Calculations on H_i in a-In-Zn-O (In:Zn = 1:5) (150-atom sample no. 2, Fermi level at the conduction band minimum, against ½H2) with DD-PBE0 (remark: a learned potential made the glass; the activation energy is too high, to judge by measurements) yield a formation energy of the most stable site plus percolation barrier for migration, charge +1 of 0.32 eV. With r²SCAN, we obtain for vacant O site in amorphous InGaZnO4 (270 K/ps quench) (168-atom sample no. 8, Fermi level at the conduction band minimum, against ½O2) (remark: a learned potential made the glass; not checked against measurements; corrected for the glass's own relaxation) a formation energy of the most stable site plus percolation barrier for migration, charge +2 of 3.43 eV. With r²SCAN, we obtain for interstitial H in amorphous In-Ga-Zn oxide (In:Ga:Zn = 2:1:3) (162-atom sample no. 6, Fermi level at the conduction band minimum, against ½H2) (remark: a learned potential made the glass; the activation energy is too high, to judge by measurements) a formation energy of the most stable site plus percolation barrier for migration, charge +1 of -0.09 eV. With HSE06 (relaxed in HSE06), we obtain for H_i in a-Ga-Zn-O (Ga:Zn = 5:1) (mean over samples, Fermi level at the conduction band minimum, against ½H2) (remark: a learned potential made the glass; the activation energy is too high, to judge by measurements) a formation energy of the most stable site plus percolation barrier for migration, charge +1 of 1.09 eV. With HSE06 (relaxed in HSE06), we obtain for oxygen vacancy in amorphous Ga–Zn–O (Ga:Zn = 1:1) (162-atom sample no. 6, Fermi level at the conduction band minimum, against ½O2) (remark: a learned potential made the glass; not checked against measurements) a formation energy of the most stable site plus percolation barrier for migration, charge +2 of 5.10 eV. Calculations on interstitial H in amorphous In-Ga oxide (In:Ga = 1:2) (180-atom sample no. 8, Fermi level at the conduction band minimum, against ½H2) with HSE06 (relaxed in HSE06) (remark: a learned potential made the glass; the activation energy is too high, to judge by measurements) yield a formation energy of the most stable site plus percolation barrier for migration, charge +1 of 0.75 eV. With HSE06 (relaxed in HSE06), we obtain for H_i in a-Ga-Zn-O (Ga:Zn = 1:5) (150-atom sample no. 3, Fermi level at the conduction band minimum, against ½H2) (remark: a learned potential made the glass; the activation energy is too high, to judge by measurements) a formation energy of the most stable site plus percolation barrier for migration, charge +1 of 0.39 eV. Calculations on oxygen vacancy in amorphous indium–gallium–zinc oxide (In:Ga:Zn atomic ratio 10:1:1) (177-atom sample no. 4, Fermi level at the conduction band minimum, against ½O2) with HSE06 (remark: a learned potential made the glass; not checked against measurements; a lower path may be missing) yield a formation energy of the most stable site plus percolation barrier for migration, charge +2 of 2.29 eV. With HSE06, we obtain for oxygen vacancy in amorphous indium–gallium–zinc oxide (In:Ga:Zn atomic ratio 4:1:1) (174-atom sample no. 4, Fermi level at the conduction band minimum, against ½O2) (remark: a learned potential made the glass; not checked against measurements; corrected for the glass's own relaxation) a formation energy of the most stable site plus percolation barrier for migration, charge +2 of 2.55 eV. With DD-PBE0, we obtain for an O vacancy in amorphous In-Zn oxide (In:Zn = 1:1) (162-atom sample no. 5, Fermi level at the conduction band minimum, against ½O2) (remark: a learned potential made the glass; not checked against measurements; corrected for the glass's own relaxation) a formation energy of the most stable site plus percolation barrier for migration, charge +2 of 3.37 eV. Calculations on H_i in a-Ga-Zn-O (Ga:Zn = 1:2) (156-atom sample no. 4, Fermi level at the conduction band minimum, against ½H2) with HSE06 (relaxed in HSE06) (remark: a learned potential made the glass; the activation energy is too high, to judge by measurements) yield a formation energy of the most stable site plus percolation barrier for migration, charge +1 of 0.71 eV. With HSE06, we obtain for oxygen vacancy in amorphous In–Zn–O (In:Zn = 2:1) (168-atom sample no. 2, Fermi level at the conduction band minimum, against ½O2) (remark: a learned potential made the glass; not checked against measurements) a formation energy of the most stable site plus percolation barrier for migration, charge +2 of 2.11 eV. Calculations on H interstitial in amorphous In-Ga-Zn-O (In:Ga:Zn = 1:4:1) (174-atom sample no. 6, Fermi level at the conduction band minimum, against ½H2) with HSE06 (relaxed in HSE06) (remark: a learned potential made the glass; the activation energy is too high, to judge by measurements) yield a formation energy of the most stable site plus percolation barrier for migration, charge +1 of 0.85 eV. With HSE06, we obtain for oxygen vacancy in amorphous indium–gallium–zinc oxide (In:Ga:Zn atomic ratio 1:2:1) (171-atom sample no. 1, Fermi level at the conduction band minimum, against ½O2) (remark: a learned potential made the glass; not checked against measurements) a formation energy of the most stable site plus percolation barrier for migration, charge +2 of 3.96 eV. Calculations on H_i in a-In-Ga-O (In:Ga = 2:1) (180-atom sample no. 8, Fermi level at the conduction band minimum, against ½H2) with r²SCAN (remark: a learned potential made the glass; the activation energy is too high, to judge by measurements) yield a formation energy of the most stable site plus percolation barrier for migration, charge +1 of 0.01 eV. Calculations on H_i in a-Ga-Zn-O (Ga:Zn = 2:1) (168-atom sample no. 7, Fermi level at the conduction band minimum, against ½H2) with DD-PBE0 (remark: a learned potential made the glass; the activation energy is too high, to judge by measurements) yield a formation energy of the most stable site plus percolation barrier for migration, charge +1 of 1.49 eV. With HSE06 (relaxed in HSE06), we obtain for interstitial H in amorphous In-Ga-Zn oxide (In:Ga:Zn = 2:1:1) (171-atom sample no. 7, Fermi level at the conduction band minimum, against ½H2) (remark: a learned potential made the glass; the activation energy is too high, to judge by measurements) a formation energy of the most stable site plus percolation barrier for migration, charge +1 of 0.10 eV. With HSE06 (relaxed in HSE06), we obtain for an O vacancy in amorphous In-Zn oxide (In:Zn = 1:2) (156-atom sample no. 2, Fermi level at the conduction band minimum, against ½O2) (remark: a learned potential made the glass; not checked against measurements; corrected for the glass's own relaxation) a formation energy of the most stable site plus percolation barrier for migration, charge +2 of 2.75 eV. Calculations on oxygen vacancy in amorphous indium–gallium–zinc oxide (In:Ga:Zn atomic ratio 1:1:2) (162-atom sample no. 2, Fermi level at the conduction band minimum, against ½O2) with DD-PBE0 (remark: a learned potential made the glass; not checked against measurements) yield a formation energy of the most stable site plus percolation barrier for migration, charge +2 of 4.51 eV. With HSE06, we obtain for oxygen vacancy in amorphous indium–gallium–zinc oxide (In:Ga:Zn atomic ratio 2:1:2) (161-atom sample no. 3, Fermi level at the conduction band minimum, against ½O2) (remark: a learned potential made the glass; not checked against measurements) a formation energy of the most stable site plus percolation barrier for migration, charge +2 of 3.27 eV. Calculations on H interstitial in amorphous In-Ga-Zn-O (In:Ga:Zn = 1:3:6) (154-atom sample no. 6, Fermi level at the conduction band minimum, against ½H2) with HSE06 (remark: a learned potential made the glass; the activation energy is too high, to judge by measurements) yield a formation energy of the most stable site plus percolation barrier for migration, charge +1 of 0.45 eV. Calculations on H_i in a-In-Ga-O (In:Ga = 1:1) (180-atom sample no. 6, Fermi level at the conduction band minimum, against ½H2) with HSE06 (remark: a learned potential made the glass; the activation energy is too high, to judge by measurements) yield a formation energy of the most stable site plus percolation barrier for migration, charge +1 of 0.47 eV. Calculations on oxygen vacancy in amorphous indium–gallium–zinc oxide (In:Ga:Zn atomic ratio 3:2:1) (174-atom sample no. 7, Fermi level at the conduction band minimum, against ½O2) with HISS (remark: a learned potential made the glass; not checked against measurements) yield a formation energy of the most stable site plus percolation barrier for migration, charge +2 of 4.34 eV. With r²SCAN, we obtain for oxygen vacancy in amorphous In–Ga–O (In:Ga = 3:1) (180-atom sample no. 3, Fermi level at the conduction band minimum, against ½O2) (remark: a learned potential made the glass; not checked against measurements) a formation energy of the most stable site plus percolation barrier for migration, charge +2 of 2.89 eV. With DD-PBE0, we obtain for oxygen vacancy in amorphous In–Ga–O (In:Ga = 1:5) (180-atom sample no. 8, Fermi level at the conduction band minimum, against ½O2) (remark: a learned potential made the glass; not checked against measurements) a formation energy of the most stable site plus percolation barrier for migration, charge +2 of 5.20 eV. With HSE06, we obtain for oxygen vacancy in amorphous indium–gallium–zinc oxide (In:Ga:Zn atomic ratio 1:3:2) (168-atom sample no. 7, Fermi level at the conduction band minimum, against ½O2) (remark: a learned potential made the glass; not checked against measurements) a formation energy of the most stable site plus percolation barrier for migration, charge +2 of 4.68 eV. Calculations on H_i in a-In-Zn-O (In:Zn = 5:1) (174-atom sample no. 4, Fermi level at the conduction band minimum, against ½H2) with HSE06 (relaxed in HSE06) (remark: a learned potential made the glass; the activation energy is too high, to judge by measurements) yield a formation energy of the most stable site plus percolation barrier for migration, charge +1 of -0.18 eV.